First-principles data

MnSr₂Te₃ in Pnma, #62 | r2SCAN+rVV10 | conduction-band effective mass 0.75 m0
CrLiNa₃SbO₆ in C2, #5 | r2SCAN+U | Curie-Weiss temperature θCW -19 K
Rh₂CoMgN in P4/mmm, #123 | DFT (r2SCAN) | resistivity × MFP, worst axis 30.5 ×10⁻¹⁶ Ω m²
Y4C2TeS in P-6m2 | DFT (r2SCAN) | n(Y 4d) per atom summed over filled states 1.8 | n(C 2p) per atom summed over filled states 3.4 | DOS-weighted average of E − EF over occupied C 2p states -1.57 eV | n(Te 5s) per atom summed over filled states 1.6 | DOS-weighted average of E − EF over occupied Te 5s states -11.44 eV | n(Te 5p) per atom summed over filled states 4.6
CsKAgBr4 in Cmcm | r2SCAN+rVV10 | Ag–Br nearest-neighbor distance 2.65 angstrom | K–Br nearest-neighbor distance 3.42 angstrom | Cs–Br nearest-neighbor distance 3.44 angstrom
In₂MnZnBr₆ in P1, #1 | r2SCAN+U+rVV10 | magnetic ordering temperature in the mean-field approximation 1.9 K | Curie-Weiss temperature θCW -2.8 K | bandwidth of spin-wave excitations 0.26 meV | highest magnon speed 0.23 km/s
GaPd₃Ca₂Ge₄ in P4̄m2, #115 | DFT (r2SCAN) | second-order elastic constant C11 120 GPa | second-order elastic constant C12 60.0 GPa | second-order elastic constant C13 85.6 GPa | second-order elastic constant C33 140 GPa | second-order elastic constant C66 22.2 GPa
Sr2CrF8 in C2/m | r2SCAN+U | valence band edge splitting ΔEv between spin channels 0.66 eV | width of the fully spin-polarized energy window above the CBM 1.64 eV
Y2Sc2Sn2C in I4/mmm | DFT (r2SCAN) | Im ε_inter at ħω = 3 eV 9.6 | Im ε_inter at ħω = 5 eV 7.8
AlGaNi₂Co₂Fe₂ in P4̄m2, #115 | DFT (r2SCAN) | plasma frequency 6.32 eV | RMS Fermi velocity 6.33 ×10⁵ m/s | ρλ 10.7 ×10⁻¹⁶ Ω m² | plasma frequency along the direction where it is lowest 6.10 eV | maximum plasma frequency 6.43 eV | product of resistivity and electron mean free path along the most favourable axis 10.4 ×10⁻¹⁶ Ω m²
NaTaO3 in Cmcm | DFT (r2SCAN) | density of states effective mass for electrons 1.2 m0 | conduction band effective density of states Nc at room temperature 3.3e+19 cm⁻³ | gap to the next-higher conduction band 0.02 eV | effective mass (holes) 1.9 m0 | hole DOS mass mdh 4.5 m0 | effective density of states at the valence band edge at room temperature 2.4e+20 cm⁻³
La3AuAl3Sn2 in P-62m | DFT (r2SCAN) | width of the hyperbolic frequency range 0.00 eV | interband ε2 averaged over 800–2500 nm 29